With r²SCAN+rVV10, we obtain for charge-compensated Cd-doped tetragonal ZrO2 (P42/nmc) with Cd on 6.25% of cation sites and vacancies on 3.12% of O sites (fully relaxed, single Zr30Cd2O62 SQS) an average Born effective charge of Cd of 2.58 e, an average Born effective charge of Zr of 5.41 e and an average Born effective charge of O of -2.70 e.
Calculations on the aqueous equilibrium [Pb(H2O)6]²⁺ + NH2OH ⇌ [Pb(NH2OH)(H2O)5]²⁺ + H2O (ligand, in any protonation state: hydroxylamine) with ωB97M-V/C-PCM//B3LYP-D4 with no outer waters (remark: the same calculation in ωB97M-V/SMD missed its lab check) yield a log10 of the association constant at 25 °C of 3.1.
Calculations on the surface reaction AlClI2_ads → AlI2_ads + Cl_ads on Al3Sc(111), Al/Sc termination with harmonic transition-state theory on RPBE//rev-vdW-DF2 yield a 200 °C forward rate constant, log10(k/s⁻¹) of 10.4, a 300 °C forward rate constant, log10(k/s⁻¹) of 10.8, a 400 °C forward rate constant, log10(k/s⁻¹) of 11.1, a log10(k_rev/s⁻¹) at 300 °C, per site at unit coverages of 10.9 and a log₁₀ of the surface reaction probability per collision from the gas phase at 300 °C of 0.0.
Calculations on WCl5 adsorbed on a full inhibitor layer of acetic acid (bound by AcOH + OH* → C2H3O2* + H2O; 5.4 per nm²), less one molecule per cell, on a-Al2O3 with a surface OH coverage of 7.2 per nm² (slab cell with a surface area of 1.11 nm²) with optB88-vdW//r²SCAN+rVV10 (remark: not checked against measurements; one patch of a glass that a learned potential made; the reference layer relaxed to a lower form; the slab has a lower form) yield an energy change on adsorption of the intact molecule (negative if bound) of -1.70 eV.
Calculations on the gas-phase reaction PBr3 → PBr2 + Br with ωB97M(2)//PBE0-D3(BJ) yield a bond dissociation energy at 298 K (as an enthalpy) of 251.5 kJ/mol.
With HSE06 hybrid DFT, we obtain for the Σ19 (331)[1-10] symmetric tilt grain boundary in diamond-cubic Si (remark: not checked against measurements) a work of separation, W_sep of 3.15 J m⁻².
With ωB97M-V without VV10//ωB97X-D3(BJ), we obtain for gaseous Zn(NMe2)2 (name: bis(dimethylamido)zinc) (remark: not checked against measurements) a static electronic polarizability (αxx + αyy + αzz)/3 of 14.6 Å3.
Calculations on the gas-phase reaction Sn(tBu)Cl3 → SnCl3 + tBu with CCSD(T)//PBE0-D3(BJ) yield a bond dissociation energy at 298 K (as an enthalpy) of 270.0 kJ/mol.